Simulation summary

Task: estimate the r²SCAN+rVV10 result for the reaction As-Se + NH3 → As-NH2 + H-Se of one molecule with one As-Se bond in As₂Se₃ glass (at one 2.42 Å bond picked as typical, with the attacked As bonded to 3 Se, and the leaving Se to 2 As at an angle of 100° to the bond, with the molecule beside it, before it reacts) (remark: a learned potential made the glass).
Answer: As–Se distance (attacked atom to leaving atom) 2.42 angstrom, As···N separation of the attacked centre and the guest molecule's N 4.55 angstrom, distance of the transferred hydrogen atom from the molecule's nitrogen atom 1.02 angstrom and separation between the departing selenium and the hydrogen being transferred 4.14 angstrom